{"compound": "La2Ni4ZnSi3", "space_group": "P-4m2", "method": "r²SCAN", "ρ_calc [g/cm³]": 6.76, "E_hull (compound itself excluded from the hull) [meV/atom]": 6, "crystal binding energy relative to isolated atoms [eV atom⁻¹]": 4.87, "N(E_F) [per eV per atom]": 0.55}
{"compound": "ordered Hf0.75Zr2.25O", "space_group": "R32", "method": "r²SCAN", "ρ_calc [g/cm³]": 8.31, "E_hull (compound itself excluded from the hull) [meV/atom]": 2, "crystal binding energy relative to isolated atoms [eV atom⁻¹]": 6.62, "N(E_F) [per eV per atom]": 0.35}